Computed values

rev-vdW-DF2 predicts that a 5-layer stack of BN in Ab Ca Bc Ca Ab stacking (stacking listed bottom to top, anions in uppercase) (remark: not checked against measurements) has an out-of-plane distance between the interfacial atomic planes of layers 1 and 2 from the bottom of 3.272 Å, an out-of-plane distance between the interfacial atomic planes of layers 2 and 3 from the bottom of 3.258 Å, an out-of-plane distance between the interfacial atomic planes of layers 3 and 4 from the bottom of 3.258 Å and an out-of-plane distance between the interfacial atomic planes of layers 4 and 5 from the bottom of 3.272 Å.
r2SCAN+rVV10 gives AbA-BcB-AbA-CaC-AcA-stacked 5-layer WS₂ (stacking listed bottom to top, anions in uppercase) an out-of-plane distance between the interfacial atomic planes of layers 1 and 2 from the bottom of 3.128 Å, an out-of-plane distance between the interfacial atomic planes of layers 2 and 3 from the bottom of 3.118 Å, an out-of-plane distance between the interfacial atomic planes of layers 3 and 4 from the bottom of 3.119 Å and an out-of-plane distance between the interfacial atomic planes of layers 4 and 5 from the bottom of 3.136 Å.
rev-vdW-DF2 predicts that a 3-layer MoS₂ slab with the stacking sequence AbA-CaC-AbA (stacking listed bottom to top, anions in uppercase) (remark: not checked against measurements) has an out-of-plane distance between the interfacial atomic planes of layers 1 and 2 from the bottom of 3.018 Å and an out-of-plane distance between the interfacial atomic planes of layers 2 and 3 from the bottom of 3.018 Å.
rev-vdW-DF2 gives a 5-layer stack of WSe2 in AbA BcB AbA BaB CbC stacking (stacking listed bottom to top, anions in uppercase) (remark: not checked against measurements) an out-of-plane distance between the interfacial atomic planes of layers 1 and 2 from the bottom of 3.185 Å, an out-of-plane distance between the interfacial atomic planes of layers 2 and 3 from the bottom of 3.186 Å, an out-of-plane distance between the interfacial atomic planes of layers 3 and 4 from the bottom of 3.178 Å and an out-of-plane distance between the interfacial atomic planes of layers 4 and 5 from the bottom of 3.185 Å.